Q: What does r²SCAN+rVV10 on rescaled rev-vdW-DF2 geometries give for Ag in place of one W atom in the top plane of the W(110) surface (remark: the same calculation in rev-vdW-DF2 missed its lab check on pure metals)?
A: The substitution energy of Ag for W relative to bulk Ag and bulk W is 0.68 eV and the seg. energy (ref. like site at depth 4.4 Å, negative favors this site) is -1.95 eV.

Task: estimate the PBE0-D3(BJ)//ωB97X-D3(BJ) result for the gas-phase dissociative electron attachment e⁻ + α-terpinene → C7H9 (SMILES CC1=CC=[C]CC1) + iPr⁻ (parent molecule: 1-isopropyl-4-methyl-1,3-cyclohexadiene) (remark: not checked against measurements).
Answer: thermodynamic energy threshold E_thr at 0 K 4.49 eV

Task: estimate the r²SCAN on HSE06 geometries result for a Ni interstitial (Niᵢ) in α-gallium(III) nitride (charge +1, spin 1/2, about Cs symmetry, nucleus: Ga with 4 N at 1.93 to 1.95 Å, 3.84 Å from the atom with the most spin).
Answer: nuclear quadrupole coupling constant (NQCC) of gallium-69 8.03 MHz and site spin magnetisation (Voronoi-cell integration) 0.000 electrons

Task: estimate the rev-vdW-DF2//r²SCAN+rVV10 result for the reaction Mo(CO)6 → Mo(CO)5* + CO at a full inhibitor layer of bis(dimethylamino)dimethylsilane (bound by SiMe2(NMe2)2 + H* → SiC4H12N* + C2H7N; 2.1 per nm²), less one molecule per cell, on amorphous SiO₂ surface with an OH density of 4.1 nm⁻² (surface cell area 1.45 nm²) (remark: not checked against measurements; one patch of a glass that a learned potential made; the reference layer relaxed to a lower form; the slab has a lower form).
Answer: transition-state energy relative to the separated reactants 1.00 eV, reaction barrier from the adsorbed state 1.49 eV, ΔETS, inhibited minus uninhibited surface, each at its best site 0.48 eV, reaction energy with the products still adsorbed, referenced to the separated reactants 0.85 eV and overall reaction energy, separated reactants to separated products 1.01 eV

Q: What does HSE06 + Boltzmann transport with a constant relaxation time give for ZrAl3-type Pd3Tl [I4/mmm] (r2SCAN structure) (remark: the same calculation in r2SCAN missed its lab check on Hall coefficients for a constant mean free path)?
A: The ordinary Hall coefficient for B ∥ a and ωcτ ≪ 1 at 295 K (RH < 0 for electrons) is 9.27 ×10⁻¹⁰ m³/C, the low-field ordinary Hall coeff. (295 K, B ∥ c, n-type negative) is 0.356 ×10⁻¹⁰ m³/C and the ordinary ⟨RH⟩ (295 K, B → 0, orientation average) is 6.30 ×10⁻¹⁰ m³/C.

Q: What does transition-state theory on optB88-vdW//r²SCAN+rVV10 give for RuO4 adsorbed on a full inhibitor layer of butanoic acid (bound by nPrCOOH → C4H7O2* + ½ H2; 6.1 per nm²), less one molecule per cell, on Cu (111), bare (1.48 nm² supercell, gas pressure 10 Pa) (remark: not checked against measurements; it binds more strongly between the inhibitors; the adsorbed precursor is ionized, so this holds only at about one per cell; with estimated vibrations)?
A: The log10 of the fractional coverage of physisorbed or chemisorbed intact molecules in equilibrium with the gas at 250 °C, not counting reactions is -4.0.

Task: estimate the r2SCAN result for Ni diffusion by exchange with a vacancy in TiAl₃ (titanium trialuminide) [I4/mmm] (on the Al sublattice, in a pair with one Al vacancy).
Answer: QTAIM charge of Ni in the ground-state configuration -1.67 e, magnetic moment of the nickel atom in the minimum-energy configuration 0.05 μB, relaxation volume in the lowest-energy state -8.1 Å^3, minimum Ni-Al distance in the ground state 2.57 Å and minimum Ni-Ti distance in the ground state 2.76 Å

Q: What does transition-state theory on r²SCAN+rVV10 give for the reaction [C2H2N3]* + Ru(tmm)(CO)3 → [C2H2N3]Ru(tmm)(CO)2* + CO (Ru(tmm)(CO)3 = tricarbonyl(trimethylenemethane)ruthenium) at a full inhibitor layer of 1,2,4-triazole (bound by triazole + NH2* → C2H2N3* + NH3; 3.4 per nm²) on amorphous Si₃N₄, surface groups: 4.3 NH₂/nm² + 4.3 NH/nm² (1.16 nm² supercell, gas pressure 10 Pa) (remark: not checked against measurements; from a constrained structure, not a true saddle; its edge-sharing tetrahedra may be unusually reactive; one patch of a glass that a learned potential made; the slab has a lower form; with estimated vibrations)?
A: The log10 of the prefactor of the reaction from the adsorbed state in s⁻¹ at 250 °C is 13.5.